Calculated properties

At the r2SCAN level, SrZn2GaSi (space group I4mm) (uniaxial strain ∥ [100]: +2.4%) (remark: without LO-TO splitting) shows a highest Γ-point phonon frequency of 312 cm⁻¹.

At the HISS level, YGe3 (space group Cmcm) (+2.4% biaxial strain in the (010) plane) (remark: without LO-TO splitting) shows a highest Γ-point phonon frequency of 260 cm⁻¹.

According to PBEsol, Ca2AgAs (space group Fm-3m) (remark: without LO-TO splitting) has a highest Γ-point phonon frequency of 187 cm⁻¹.

At the HSE06+D3 level, Au2Ga2Se3S (space group Pm) (lattice fixed to that of Au2Al2Se3S) (remark: without LO-TO splitting) shows a highest Γ-point phonon frequency of 364 cm⁻¹.

According to BEEF-vdW, TlBiSe2 (space group R3m) (remark: without LO-TO splitting) has a highest Γ-point phonon frequency of 143 cm⁻¹.

At the HSEsol level, ZrPd2P2 (space group P-3m1) (remark: without LO-TO splitting) shows a highest Γ-point phonon frequency of 341 cm⁻¹.

At the HSE06 level, LiSrCuF6 (space group P312) (uniaxial strain ∥ [1-100]: +0.75%) (remark: without LO-TO splitting) shows a highest Γ-point phonon frequency of 524 cm⁻¹.

According to HSE06, Sc2HfCu (space group P4/mmm) (uniaxial strain ∥ [001]: +1%) (remark: without LO-TO splitting) has a highest Γ-point phonon frequency of 179 cm⁻¹.

At the r2SCAN level, LaHfNbO6 (space group P-31c) (+1% biaxial strain in the (0001) plane) (remark: without LO-TO splitting) shows a highest Γ-point phonon frequency of 712 cm⁻¹.

At the PET-OMat-S (machine-learned potential) level, ZrNb4 (space group C2/m) (remark: without LO-TO splitting) shows a highest Γ-point phonon frequency of 175 cm⁻¹.

At the vdW-DF2 level, GeO (space group P63mc) (remark: without LO-TO splitting) shows a highest Γ-point phonon frequency of 568 cm⁻¹.

At the r2SCAN level, CsGeSbI6 (space group P312) (remark: without LO-TO splitting) shows a highest Γ-point phonon frequency of 161 cm⁻¹.